Computed values

Calculations on MnPdPt4 (C2/m) with r²SCAN+rVV10 (remark: not the ground state) yield a net spin moment of 0.8 μB per atom. With r2SCAN, we obtain for Y2CoZn(110) (P4/mmm) (slab thickness = 4.8 Å) a net spin moment of 0.0 μB per atom. Calculations on the (010) surface of Fe4ZnGa (C2/m) (8.1 Å film) with HSE06 yield a net spin moment of 1.9 μB per atom. With r2SCAN, we obtain for FePdPt3 (P-1) a net spin moment of 0.9 μB per atom. Calculations on Fe3Si4 (C2/m) with HSE06 yield a net spin moment of 0.8 μB per atom. With N12, we obtain for Co4NiAg3 (Cmmm) a net spin moment of 0.9 μB per atom. Calculations on perovskite YRuO3(001) (slab thickness = 10.2 Å) with HSE06 (remark: doubtful: a missing or small moment may come from starting with too little spin, or none) yield a net spin moment of 0.2 μB per atom. With r2SCAN, we obtain for CsNiI3 (P63/mmc) (remark: not the ground state) a net spin moment of 0.4 μB per atom. With r²SCAN+rVV10, we obtain for MnCr2TaO8(100) (Cmmm) (slab thickness = 9.5 Å) (remark: not the ground state) a net spin moment of 0.7 μB per atom. With WC, we obtain for MgMnF4 (C2/c) a net spin moment of 0.8 μB per atom. Calculations on trirutile NiTa2O6(100) (slab thickness = 7.1 Å) with HSE12s yield a net spin moment of 0.2 μB per atom. Calculations on IrNi5(010) (Amm2) (slab thickness = 6.4 Å) with HSE06 yield a net spin moment of 0.9 μB per atom. With OFR2, we obtain for Ba2SrMnS6 (Fm-3m) a net spin moment of 0.3 μB per atom. With HISS, we obtain for TbPo (Fm-3m) a net spin moment of 3.1 μB per atom. Calculations on the (11-20) surface of Co2AgCu (R-3m) (3.9 Å film) with r2SCAN yield a net spin moment of 1.0 μB per atom. Calculations on Co3Cu2 (R-3m) with optB88-vdW yield a net spin moment of 0.9 μB per atom. With r2SCAN, we obtain for HfTi2CrC4(010) (C2/m) (slab thickness = 7.7 Å) a net spin moment of 0.1 μB per atom. Calculations on GdVO3(001) (Pnma) (slab thickness = 7.9 Å) with HSE06 (remark: not the ground state) yield a net spin moment of 1.8 μB per atom. With r2SCAN, we obtain for the (100) surface of Ti6IrCo (I4/mmm) (6.4 Å film) (remark: doubtful) a net spin moment of 0.3 μB per atom. With HSE06, we obtain for Ni4Au3 (I4/mmm) (remark: doubtful: the cells may be in different spin or electronic states, so their differences needn't come from the stated change) a net spin moment of 0.4 μB per atom. With HISS, we obtain for the (110) surface of TaMnCo2 (Fm-3m) (6.2 Å film) a net spin moment of 1.5 μB per atom. With r2SCAN, we obtain for TiVIn (I4mm) a net spin moment of 0.6 μB per atom. With optPBE-vdW, we obtain for Ce2AuP2O (C2/m) a net spin moment of 0.3 μB per atom. With r²SCAN+rVV10, we obtain for VPd5 (Cmmm) a net spin moment of 0.2 μB per atom.